PtPdSi2 (Pmn21), Zn substituting for Pt, 12.5% Zn by LAK -> density of states within about 0.4 eV of the Fermi level 0.255 states/eV per atom
PbCrO4 (lead chromate) (P2_1/c), (001) slab, film thickness 6.9 Å by PBEsol (remark: doubtful) -> ionization energy 7.31 eV